DFT results

## NbRu3O8 [Cmmm], at 2 GPa
PBE results
largest Ru–ligand distance in the first coordination shell: 2.026 angstrom
relative volume change: -0.812 %

## SrRuO3 [Imma]
PBE results
largest Ru–ligand distance in the first coordination shell: 2.006 angstrom

## RuNbO4 [Cmmm], -1.2% uniaxial strain along [010]
PBEsol results
largest Ru–ligand distance in the first coordination shell: 1.994 angstrom
strain averaged over the two transverse directions: 0.206 %

## RuCo2NiSi8 [Cm], -1% uniaxial strain along [001]
PBEsol results
largest Ru–ligand distance in the first coordination shell: 2.433 angstrom
strain averaged over the two transverse directions: 0.372 %

## WRuO4 [Cmmm]
PBE results
largest Ru–ligand distance in the first coordination shell: 2.040 angstrom

## ordered Ba0.5Sr0.5RuO3 [Imm2], +1% biaxial strain in the (001) plane
LDA results
largest Ru–ligand distance in the first coordination shell: 1.986 angstrom
ε⊥ (normal to the (001) plane): -0.891 %

## RuCo3Si8 [C2/m], at 5 GPa
PBE results
largest Ru–ligand distance in the first coordination shell: 2.446 angstrom
relative volume change: -2.619 %

## orthorhombic RuB2, +2.4% biaxial strain in the (001) plane
r2SCAN results
largest Ru–ligand distance in the first coordination shell: 2.269 angstrom
ε⊥ (normal to the (001) plane): -0.933 %

## RuCoNi [C2/m], +3% uniaxial strain along [010]
r2SCAN results
largest Ru–ligand distance in the first coordination shell: 2.748 angstrom

## Ti2Ta2Ru5Al [Amm2], -2% uniaxial strain along [001]
r2SCAN results
largest Ru–ligand distance in the first coordination shell: 3.121 angstrom
strain averaged over the two transverse directions: 0.637 %

## Zr3WRu2Si3 [Amm2]
PBEsol results
largest Ru–ligand distance in the first coordination shell: 3.030 angstrom

## Ru2GaP [P2_1], -2% uniaxial strain along [001]
PBEsol results
largest Ru–ligand distance in the first coordination shell: 2.504 angstrom
strain averaged over the two transverse directions: 0.739 %

## Ta5NbRu6 [C2/m], at 2 GPa
r2SCAN results
largest Ru–ligand distance in the first coordination shell: 3.219 angstrom
relative volume change: -0.768 %

## marcasite-type RuSb2, +1.5% biaxial strain in the (100) plane
PBEsol results
largest Ru–ligand distance in the first coordination shell: 2.655 angstrom
ε⊥ (normal to the (100) plane): -1.061 %

## RuMnO4 [Pmmm], -1% biaxial strain in the (001) plane
PBEsol results
largest Ru–ligand distance in the first coordination shell: 1.934 angstrom
ε⊥ (normal to the (001) plane): 0.508 %

## TaTiRu2Co2 [Imm2], -4.5% biaxial strain in the (010) plane
r2SCAN results
largest Ru–ligand distance in the first coordination shell: 2.885 angstrom
ε⊥ (normal to the (010) plane): 4.761 %

## RuNiCu [Fmm2]
PBE results
largest Ru–ligand distance in the first coordination shell: 3.117 angstrom

## GdLaRu4Si4 [Cmmm], +0.5% biaxial strain in the (010) plane
PBEsol results
largest Ru–ligand distance in the first coordination shell: 2.379 angstrom
ε⊥ (normal to the (010) plane): -0.426 %

## Ru3IrO8 [C2/m], +0.75% biaxial strain in the (001) plane
r2SCAN results
largest Ru–ligand distance in the first coordination shell: 2.001 angstrom
ε⊥ (normal to the (001) plane): -1.100 %

## RuPtS4 [Cmmm]
PBEsol results
largest Ru–ligand distance in the first coordination shell: 2.330 angstrom

## Ru3Ni [Pmmm], at 5 GPa
PBEsol results
largest Ru–ligand distance in the first coordination shell: 2.659 angstrom
relative volume change: -1.517 %

## RuCo2Si6 [Immm], at 10 GPa
PBEsol results
largest Ru–ligand distance in the first coordination shell: 2.398 angstrom
relative volume change: -4.602 %

## double perovskite LiLa2RuO6, +1.5% uniaxial strain along [010]
PBE results
remark: not the ground state
largest Ru–ligand distance in the first coordination shell: 1.983 angstrom
strain averaged over the two transverse directions: -0.422 %

## RuW2NbO8 [Cmmm], at 6 GPa
PBEsol results
largest Ru–ligand distance in the first coordination shell: 2.032 angstrom
relative volume change: -2.022 %